DFT results

HSE06 on r2SCAN geometries predicts that an In atom (bonded to 6 O at 2.10 to 2.32 Å) in amorphous indium zinc oxide with an atomic In:Zn ratio of 1:5 (quenched sample no. 6, free of defects) (remark: such values missed their lab check, which had only other elements; a learned potential made the glass) has an indium-115 quadrupolar coupling C_Q of 186 MHz.
r2SCAN with a full core hole predicts that an O atom (of a hydroxyl; neighbours Ga at 1.97 Å (which has 5 O), In at 2.22 Å (6 O), In at 2.47 Å (6 O); H at 0.975 Å; 0.97 Å from the defect) at interstitial H (charge +1; as a hydroxyl; nearest metals Ga at 2.4 Å, In at 2.6 Å, Ga at 2.7 Å, Ga at 2.7 Å and In at 3.2 Å) in non-crystalline In–Ga–Zn oxide with [In]:[Ga]:[Zn] = 3:2:1 (broadening width 1 eV, energies corrected to reproduce the experimental peak in ZnO) (remark: not checked against measurements; a learned potential made the glass) has an oxygen K-edge photoabsorption cross section at peak 1 of 2 of 1.25 Mb and an oxygen K-edge photoabsorption cross section at peak 2 of 2 of 0.89 Mb.
LC-ωPBE-D3(BJ)/SMD//B3LYP-D4 gives the aqueous oxidation of the Si-Si bond of Si(OH)3-SiH2PH2 (a cluster model of phosphorus-doped silicon) by H2O2 (stepwise oxidation mechanism, 3 additional explicit waters, etchant concentration 1 mol/L) (remark: this method missed its lab check; the change with temperature is unreliable) a log10 k (Eyring, per bond, k in s⁻¹, 80 °C, 1 M etchant) of -7.6.
r2SCAN+rVV10 with PBEsol's Born charges and ε∞ predicts that perovskite SrHfO3 with 1 In for Hf and 1 Ta for Hf in 8 formula units (lowest arrangement found, stress-free, space group P-1, pseudocubic axes a ≤ b ≤ c, single domain at 0 K and fixed strain) (remark: this method missed its lab check) has a mean zero-frequency dielectric permittivity ε(0) of 28.8, a static dielectric constant along a of 30.5, a total (electronic + ionic) dielectric constant along b of 29.5 and a static relative permittivity along the c axis of 26.5.